{"formula": "amorphous GaZnO_x (Ga/Zn = 1/5)", "case": "Zn atom (bonded to 4 O; 3.73 Å from the defect) at an O vacancy (charge 0; the missing O was bonded to 4 Zn; nearest metals Zn at 1.6 Å, Zn at 1.7 Å, Zn at 1.7 Å, Zn at 2.0 Å and Zn at 3.1 Å)", "xc": "r²SCAN", "remark": "not checked against measurements; a learned potential made the glass; with the core hole its sign may differ", "initial-state ΔBE(Zn 1s) vs. the Zn mean in the defect-free film [eV]": 0.06, "initial-state chemical shift of the Zn 1s XPS binding energy from the same atom's defect-free value [eV]": 0.03}
{"formula": "amorphous In-Zn oxide (In:Zn = 1:2)", "case": "Zn atom (bonded to 4 O; 3.05 Å from the defect) at an O vacancy holding one H (charge -1; as H on metal; the missing O was bonded to 2 In and 2 Zn; nearest metals In at 1.9 Å, Zn at 2.1 Å, Zn at 2.1 Å, In at 2.2 Å and Zn at 3.5 Å)", "xc": "r²SCAN", "remark": "not checked against measurements; a learned potential made the glass; it may ionize in a larger cell; metals trap two of the electrons, and in HSE06 such forms are almost never as stable as charge +1; without the cell's charged background, about 0.2 eV higher per unit of positive charge; with the core hole its sign may differ", "initial-state ΔBE(Zn 1s) vs. the Zn mean in the defect-free film [eV]": -0.42, "initial-state chemical shift of the Zn 1s XPS binding energy from the same atom's defect-free value [eV]": -0.01}
{"formula": "amorphous In-Zn oxide (In:Zn = 1:3)", "case": "Zn atom (bonded to 4 O; 3.94 Å from the defect) at interstitial H (charge -1; as H on metal; nearest metals Zn at 1.6 Å, Zn at 1.7 Å, In at 3.0 Å, Zn at 3.0 Å and In at 3.1 Å)", "xc": "r²SCAN", "remark": "not checked against measurements; a learned potential made the glass; the structure isn't a minimum in HSE06; usually not the lowest form at this charge; without the cell's charged background, about 0.2 eV higher per unit of positive charge; with the core hole its sign may differ", "initial-state ΔBE(Zn 1s) vs. the Zn mean in the defect-free film [eV]": -0.11, "initial-state chemical shift of the Zn 1s XPS binding energy from the same atom's defect-free value [eV]": -0.07}
{"formula": "amorphous In-Zn oxide (In:Zn = 2:1)", "case": "Zn atom (bonded to 4 O; 3.20 Å from the defect) at interstitial H (charge +1; as a hydroxyl; nearest metals Zn at 2.5 Å, In at 2.6 Å, In at 2.7 Å, In at 3.1 Å and Zn at 3.1 Å)", "xc": "r²SCAN", "remark": "not checked against measurements; a learned potential made the glass; includes a lasting rearrangement of the glass; without the cell's charged background, about 0.2 eV higher per unit of positive charge; with the core hole its sign may differ", "initial-state ΔBE(Zn 1s) vs. the Zn mean in the defect-free film [eV]": -0.15, "initial-state chemical shift of the Zn 1s XPS binding energy from the same atom's defect-free value [eV]": -0.31}
{"formula": "amorphous GaZnO_x (Ga/Zn = 1/1)", "case": "Zn atom (bonded to 4 O; 3.89 Å from the defect) at interstitial H (charge -1; as a hydroxyl; nearest metals Ga at 2.3 Å, Zn at 2.4 Å, Zn at 2.6 Å, Zn at 2.7 Å and Zn at 2.9 Å)", "xc": "r²SCAN", "remark": "not checked against measurements; a learned potential made the glass; metals trap two of the electrons; without the cell's charged background, about 0.2 eV higher per unit of positive charge; with the core hole its sign may differ", "initial-state ΔBE(Zn 1s) vs. the Zn mean in the defect-free film [eV]": -0.05, "initial-state chemical shift of the Zn 1s XPS binding energy from the same atom's defect-free value [eV]": 0.07}
{"formula": "amorphous In-Ga-Zn oxide (In:Ga:Zn = 2:1:2)", "case": "Zn atom (bonded to 3 O; to 4 O without the defect; 2.65 Å from the defect) at an O vacancy holding two H (charge 0; as two H on metals; the missing O was bonded to 2 In and 1 Zn; nearest metals Zn at 2.0 Å, In at 2.1 Å, Zn at 2.9 Å, In at 3.1 Å and Zn at 3.4 Å)", "xc": "r²SCAN", "remark": "not checked against measurements; a learned potential made the glass; includes a lasting rearrangement of the glass; with the core hole its sign may differ", "initial-state ΔBE(Zn 1s) vs. the Zn mean in the defect-free film [eV]": 0.87, "initial-state chemical shift of the Zn 1s XPS binding energy from the same atom's defect-free value [eV]": 0.94}
{"formula": "non-crystalline In–Ga–Zn oxide with [In]:[Ga]:[Zn] = 5:1:6", "case": "Zn atom (bonded to 4 O; to 5 O without the defect; 2.35 Å from the defect) at an O vacancy (charge 0; the missing O was bonded to 2 In and 2 Zn; nearest metals In at 1.6 Å, In at 1.9 Å, Zn at 2.3 Å, Zn at 2.7 Å and Zn at 2.9 Å)", "xc": "r²SCAN", "remark": "not checked against measurements; a learned potential made the glass; with the core hole its sign may differ", "initial-state ΔBE(Zn 1s) vs. the Zn mean in the defect-free film [eV]": 0.09, "initial-state chemical shift of the Zn 1s XPS binding energy from the same atom's defect-free value [eV]": 0.47}
{"formula": "amorphous Ga-Zn oxide (Ga:Zn = 1:2)", "case": "Zn atom (bonded to 4 O; 3.40 Å from the defect) at interstitial H (charge -1; as a hydroxyl; nearest metals Zn at 2.4 Å, Zn at 2.4 Å, Zn at 2.4 Å, Zn at 2.7 Å and Ga at 2.9 Å)", "xc": "r²SCAN", "remark": "not checked against measurements; a learned potential made the glass; it may ionize in a larger cell; metals trap two of the electrons, and in HSE06 such forms are almost never as stable as charge +1; includes a lasting rearrangement of the glass; without the cell's charged background, about 0.2 eV higher per unit of positive charge; with the core hole its sign may differ", "initial-state ΔBE(Zn 1s) vs. the Zn mean in the defect-free film [eV]": -0.34, "initial-state chemical shift of the Zn 1s XPS binding energy from the same atom's defect-free value [eV]": 0.11}
{"formula": "non-crystalline In–Ga–Zn oxide with [In]:[Ga]:[Zn] = 1:3:6", "case": "Zn atom (bonded to 4 O; to 5 O without the defect; 2.41 Å from the defect) at an O vacancy (charge +2; the missing O was bonded to 1 Ga and 2 Zn; nearest metals Zn at 2.3 Å, Zn at 2.4 Å, Ga at 2.5 Å, Zn at 2.9 Å and Ga at 3.0 Å)", "xc": "r²SCAN", "remark": "not checked against measurements; a learned potential made the glass; without the cell's charged background, about 0.2 eV higher per unit of positive charge; with the core hole its sign may differ", "initial-state ΔBE(Zn 1s) vs. the Zn mean in the defect-free film [eV]": 0.18, "initial-state chemical shift of the Zn 1s XPS binding energy from the same atom's defect-free value [eV]": 0.62}
{"formula": "amorphous InZnO_x (In/Zn = 5/1)", "case": "Zn atom (bonded to 4 O; 3.80 Å from the defect) at an O vacancy holding one H (charge +1; as H on metal; the missing O was bonded to 3 In; nearest metals In at 1.9 Å, In at 2.0 Å, In at 2.1 Å, Zn at 3.5 Å and In at 3.5 Å)", "xc": "r²SCAN", "remark": "not checked against measurements; a learned potential made the glass; without the cell's charged background, about 0.2 eV higher per unit of positive charge; with the core hole its sign may differ", "initial-state ΔBE(Zn 1s) vs. the Zn mean in the defect-free film [eV]": 0.19, "initial-state chemical shift of the Zn 1s XPS binding energy from the same atom's defect-free value [eV]": -0.11}
{"formula": "melt-quenched amorphous InGaZnO4 (quench rate 3 K/ps)", "case": "Zn atom (bonded to 4 O; 3.89 Å from the defect) at an O vacancy holding one H (charge +1; as H on metal; the missing O was bonded to 2 In and 2 Zn; nearest metals Zn at 1.9 Å, In at 2.0 Å, Zn at 2.3 Å, In at 2.4 Å and Ga at 3.4 Å)", "xc": "r²SCAN", "remark": "not checked against measurements; a learned potential made the glass; without the cell's charged background, about 0.2 eV higher per unit of positive charge; with the core hole its sign may differ", "initial-state ΔBE(Zn 1s) vs. the Zn mean in the defect-free film [eV]": 0.44, "initial-state chemical shift of the Zn 1s XPS binding energy from the same atom's defect-free value [eV]": 0.18}
{"formula": "amorphous InZnO_x (In/Zn = 1/5)", "case": "Zn atom (bonded to 4 O; 2.72 Å from the defect) at an O vacancy holding two H (charge +2; as one H on metal and a hydroxyl; the missing O was bonded to 4 Zn; nearest metals Zn at 1.9 Å, Zn at 2.0 Å, Zn at 2.2 Å, Zn at 2.4 Å and Zn at 2.7 Å)", "xc": "r²SCAN", "remark": "not checked against measurements; a learned potential made the glass; without the cell's charged background, about 0.2 eV higher per unit of positive charge; with the core hole its sign may differ", "initial-state ΔBE(Zn 1s) vs. the Zn mean in the defect-free film [eV]": -0.20, "initial-state chemical shift of the Zn 1s XPS binding energy from the same atom's defect-free value [eV]": 0.05}
{"formula": "amorphous In-Zn oxide (In:Zn = 1:1)", "case": "Zn atom (bonded to 4 O; 3.70 Å from the defect) at interstitial H (charge -1; as a hydroxyl; nearest metals Zn at 2.6 Å, Zn at 2.6 Å, In at 2.7 Å, In at 2.7 Å and Zn at 3.0 Å)", "xc": "r²SCAN", "remark": "not checked against measurements; a learned potential made the glass; it may ionize in a larger cell; metals trap two of the electrons, and in HSE06 such forms are almost never as stable as charge +1; includes a lasting rearrangement of the glass; without the cell's charged background, about 0.2 eV higher per unit of positive charge; with the core hole its sign may differ", "initial-state ΔBE(Zn 1s) vs. the Zn mean in the defect-free film [eV]": -0.05, "initial-state chemical shift of the Zn 1s XPS binding energy from the same atom's defect-free value [eV]": -0.01}
{"formula": "non-crystalline In–Ga–Zn oxide with [In]:[Ga]:[Zn] = 1:1:4", "case": "Zn atom (bonded to 4 O; 3.37 Å from the defect) at an O vacancy with one H 2.1 Å away (charge -1; as H on metal; the missing O was bonded to 1 Ga and 2 Zn; the metals nearest to the vacant site are Ga at 1.5 Å, Zn at 1.6 Å, Zn at 1.9 Å, Ga at 3.3 Å and Zn at 3.4 Å)", "xc": "r²SCAN", "remark": "not checked against measurements; a learned potential made the glass; it may ionize in a larger cell; metals trap two of the electrons, and in HSE06 such forms are almost never as stable as charge +1; without the cell's charged background, about 0.2 eV higher per unit of positive charge; with the core hole its sign may differ", "initial-state ΔBE(Zn 1s) vs. the Zn mean in the defect-free film [eV]": -0.10, "initial-state chemical shift of the Zn 1s XPS binding energy from the same atom's defect-free value [eV]": 0.00}
{"formula": "non-crystalline In–Ga–Zn oxide with [In]:[Ga]:[Zn] = 3:1:1", "case": "Zn atom (bonded to 5 O; 3.29 Å from the defect) at an O vacancy with one H 2.2 Å away (charge -1; as H on metal; the missing O was bonded to 2 In and 1 Zn; the metals nearest to the vacant site are In at 1.6 Å, Zn at 1.7 Å, In at 2.4 Å, Ga at 3.3 Å and In at 3.5 Å)", "xc": "r²SCAN", "remark": "not checked against measurements; a learned potential made the glass; it may ionize in a larger cell; metals trap two of the electrons, and in HSE06 such forms are almost never as stable as charge +1; without the cell's charged background, about 0.2 eV higher per unit of positive charge; with the core hole its sign may differ", "initial-state ΔBE(Zn 1s) vs. the Zn mean in the defect-free film [eV]": -0.20, "initial-state chemical shift of the Zn 1s XPS binding energy from the same atom's defect-free value [eV]": 0.12}
{"formula": "non-crystalline In–Ga–Zn oxide with [In]:[Ga]:[Zn] = 3:2:1", "case": "Zn atom (bonded to 5 O; 3.54 Å from the defect) at an O vacancy holding one H (charge +1; as H on metal; the missing O was bonded to 2 In, 1 Ga and 1 Zn; nearest metals In at 2.0 Å, In at 2.1 Å, Ga at 2.7 Å, Zn at 2.9 Å and Zn at 3.0 Å)", "xc": "r²SCAN", "remark": "not checked against measurements; a learned potential made the glass; without the cell's charged background, about 0.2 eV higher per unit of positive charge; with the core hole its sign may differ", "initial-state ΔBE(Zn 1s) vs. the Zn mean in the defect-free film [eV]": -0.19, "initial-state chemical shift of the Zn 1s XPS binding energy from the same atom's defect-free value [eV]": -0.15}